Computed values

* aqueous complex formation ([Pt(H₂O)₄]^2+ + SO₄^2- = [Pt(SO₄)(H₂O)₃] + H₂O), ligand, in any protonation state: sulfate: r2SCAN-D4/SMD//B3LYP-D4 with no outer waters (remark: the same calculation in ωB97M-V/SMD missed its lab check; the method's mean absolute error on like measurements is 8.8 log units) common logarithm of the equilibrium binding constant at 25 °C 18.2
* aqueous equilibrium [Au(H2O)2]⁺ + SO4²⁻ ⇌ [Au(SO4)(H2O)]⁻ + H2O, ligand, in any protonation state: sulfate: ωB97M-V/SMD//B3LYP-D4 with 12 explicit outer waters plus a DLPNO-CCSD(T) correction found without them (remark: the same calculation in ωB97M-V/SMD missed its lab check; the method's mean absolute error on like measurements is 2.3 log units) common logarithm of the equilibrium binding constant at 25 °C 6.4
* formation of [Co(C₂H₂N₃)(H₂O)₅]⁺ from [Co(H₂O)₆]²⁺ and C₂H₂N₃⁻ with release of H₂O in aqueous solution, ligand, in any protonation state: 1,2,4-triazole: r2SCAN-D4/SMD//B3LYP-D4 with no outer waters (remark: the same calculation in ωB97M-V/SMD missed its lab check; the method's mean absolute error on like measurements is 8.8 log units) common logarithm of the equilibrium binding constant at 25 °C 10.3
* aqueous complexation reaction [Ru(H₂O)₆]2+ + NH₂OH = [Ru(NH₂OH)(H₂O)₅]2+ + H₂O, ligand, in any protonation state: hydroxylamine: r2SCAN-D4/SMD//B3LYP-D4 with 12 explicit outer waters (remark: the same calculation in ωB97M-V/SMD missed its lab check; the method's mean absolute error on like measurements is 1.9 log units; a structure keeps a stray imaginary mode) common logarithm of the equilibrium binding constant at 25 °C 12.0
* the aqueous equilibrium [Al(H2O)6]³⁺ + C2F3O2⁻ ⇌ [Al(C2F3O2)(H2O)5]²⁺ + H2O, ligand, in any protonation state: trifluoroacetate: DLPNO-CCSD(T)/CBS//B3LYP-D4 plus ωB97M-V/SMD solvation with no outer waters (remark: the same calculation in ωB97M-V/SMD missed its lab check; the method's mean absolute error on like measurements is 9.5 log units) common logarithm of the equilibrium binding constant at 25 °C 6.8
* stepwise complex formation equilibrium [IrCl₃(H₂O)₃] + Cl⁻ ⇌ [IrCl₄(H₂O)₂]⁻ + H₂O in aqueous medium: ωB97M-V/SMD//B3LYP-D4 with 12 explicit outer waters plus a DLPNO-CCSD(T) correction found without them (remark: the same calculation in ωB97M-V/SMD missed its lab check; the method's mean absolute error on like measurements is 2.3 log units) common logarithm of the equilibrium binding constant at 25 °C 1.2
* the aqueous equilibrium [Fe(H2O)6]³⁺ + F⁻ ⇌ [FeF(H2O)5]²⁺ + H2O: PBE0-D3(BJ)/SMD//B3LYP-D4 with no outer waters (remark: the same calculation in ωB97M-V/SMD missed its lab check; the method's mean absolute error on like measurements is 8.8 log units) common logarithm of the equilibrium binding constant at 25 °C 25.4
* [Ga(H₂O)₆]3+ + C₃H₁₀N₂ = [Ga(C₃H₁₀N₂)(H₂O)₄]3+ + 2 H₂O (aqueous), ligand, in any protonation state: 1,3-diaminopropane: ωB97M-V/SMD//B3LYP-D4 with 12 explicit outer waters (remark: this method missed its lab check; the method's mean absolute error on like measurements is 1.8 log units) common logarithm of the equilibrium binding constant at 25 °C 10.0, standard molar Gibbs energy of reaction at 25 °C -57.3 kJ/mol
* complexation equilibrium [Sr(H₂O)₉]²⁺ + C₃H₂O₄²⁻ ⇌ [Sr(C₃H₂O₄)(H₂O)₆] + 3 H₂O in water, ligand, in any protonation state: malonate: ωB97M-V/SMD//B3LYP-D4 with no outer waters (remark: this method missed its lab check; the method's mean absolute error on like measurements is 8.1 log units) common logarithm of the equilibrium binding constant at 25 °C 7.1, standard molar Gibbs energy of reaction at 25 °C -40.3 kJ/mol
* [Ga(H₂O)₆]³⁺(aq) + C₂H₄N₄(aq) ⇌ [Ga(C₂H₄N₄)(H₂O)₅]³⁺(aq) + H₂O, ligand, in any protonation state: 3-amino-1,2,4-triazole: PBE0-D3(BJ)/SMD//B3LYP-D4 with no outer waters (remark: the same calculation in ωB97M-V/SMD missed its lab check; the method's mean absolute error on like measurements is 8.8 log units) common logarithm of the equilibrium binding constant at 25 °C 4.3
* reaction [Cu(H₂O)₄]⁺ + Br⁻ ⇌ [CuBr(H₂O)₃] + H₂O in aqueous solution: DLPNO-CCSD(T)/CBS//B3LYP-D4 plus ωB97M-V/SMD solvation with no outer waters (remark: the same calculation in ωB97M-V/SMD missed its lab check; the method's mean absolute error on like measurements is 9.5 log units) common logarithm of the equilibrium binding constant at 25 °C 11.0
* aqueous-phase complex formation equilibrium [In(H₂O)₆]³⁺ + C₂H₂N₃⁻ ⇄ [In(C₂H₃N₃)(OH)(H₂O)₄]²⁺ + H₂O, ligand, in any protonation state: 1,2,3-triazole: ωB97M-V/SMD//B3LYP-D4 with no outer waters (remark: this method missed its lab check; the method's mean absolute error on like measurements is 8.1 log units) common logarithm of the equilibrium binding constant at 25 °C 15.5, standard molar Gibbs energy of reaction at 25 °C -88.5 kJ/mol
* binding of Cl⁻ to [CoCl₅(H₂O)]²⁻ in water to give [CoCl₆]³⁻ and H₂O: ωB97M-V/C-PCM//B3LYP-D4 with no outer waters (remark: the same calculation in ωB97M-V/SMD missed its lab check; a closed shell was kept, though an open one is lower; a species may have a lower form) common logarithm of the equilibrium binding constant at 25 °C -4.2
* complexation equilibrium [InCl(H₂O)₅]²⁺ + Cl⁻ ⇌ [InCl₂(H₂O)₄]⁺ + H₂O in water: ωB97M-V/SMD//B3LYP-D4 with no outer waters (remark: this method missed its lab check; the method's mean absolute error on like measurements is 8.1 log units) common logarithm of the equilibrium binding constant at 25 °C 12.2, standard molar Gibbs energy of reaction at 25 °C -69.9 kJ/mol
* formation of [Pd(C₅H₇O₂)(H₂O)₂]⁺ from [Pd(H₂O)₄]²⁺ and C₅H₇O₂⁻ with release of 2 H₂O in aqueous solution, ligand, in any protonation state: acetylacetonate: DLPNO-CCSD(T)/CBS//B3LYP-D4 plus ωB97M-V/SMD solvation with no outer waters (remark: the same calculation in ωB97M-V/SMD missed its lab check; the method's mean absolute error on like measurements is 9.5 log units; a structure keeps a stray imaginary mode) common logarithm of the equilibrium binding constant at 25 °C 29.5
* ligand-exchange equilibrium [Ru(H₂O)₆]³⁺ + C₈H₄O₄²⁻ ⇄ [Ru(C₈H₅O₄)(OH)(H₂O)₄]⁺ + H₂O in aqueous medium, ligand, in any protonation state: phthalate: ωB97M-V/SMD//B3LYP-D4 with no outer waters (remark: this method missed its lab check; the method's mean absolute error on like measurements is 8.1 log units) common logarithm of the equilibrium binding constant at 25 °C 24.6, standard molar Gibbs energy of reaction at 25 °C -140.3 kJ/mol